When the Ca-La-Bi compound CaLa2Bi2 (P4/mbm) is calculated with r²SCAN (remark: only rough, in a semimetal), the ratio of the two largest principal plasma energies (smaller/larger) is 1.
When AsO5P(010) surface (P212121) is calculated with r²SCAN, the surface energy per unit area is 0.76 J m-2.
We ran AMSET without the carriers' screening of phonons (r2SCAN's bands fitted to HSE06's, with spin-orbit coupling) on orthorhombic GaLiS2 and found that its μp at 600 K from AMSET is 5 cm2/V·s, its (S²σ)_max for hole doping (AMSET, T = 600 K) is 4.5 μW/(cm K²), its p-type Seebeck coefficient S (10¹⁹ cm⁻³, 600 K, AMSET) is 432 uV/K, its p-type zT_max at 600 K for an assumed κ_lat is 0.22, its hole mobility μh at 600 K along the second-highest-mobility axis (AMSET) is 4 cm2/V·s and its polar optical phonon scattering rate of holes in the pure crystal at 600 K is 252.7 per ps.
We ran r²SCAN on ZnPo (F-43m) and found that its formation energy is -0.30 eV per atom.
When tetragonal O3PbTi (P4mm) is calculated with HSE06, the calculated E_gap is 3.06 eV.
We ran r²SCAN on the (111) facet of zirconium phosphide (Zr3P) (P42/n) and found that its WF is 3.59 eV.
When CoNi2O8P2 (P21) is calculated with HSE06, on the structure from r2SCAN+U, of the electrons alone, at long wavelengths, the birefringence δ is 0.087 and the refraction index is 1.770.
We ran r²SCAN on the (11-21) facet of vanadium carbide (V3C) (P6322) and found that its surface energy per unit area is 2.84 J m-2.
When AsTe3Y3 (P21/m) is calculated with r2SCAN+rVV10, the ρ is 5.50 g cm⁻³, the formation energy ΔEcp relative to the most competing phases is 53 meV atom⁻¹, the cohesion energy is 5.05 eV per atom and the density of states at the Fermi level is 0.075 per eV per atom.
We ran HSE06+D3 on pyroxene-type BiGaO3 and found that its calculated E_gap is 3.13 eV.
We ran r²SCAN on CaCoLaNbO6 (Pc) and found that its formation energy is -2.94 eV per atom.
When the (100) facet of barium bismuth oxide (Ba5Bi2O2) (Ima2) is calculated with r2SCAN+rVV10, the surface energy per unit area is 0.50 J m-2.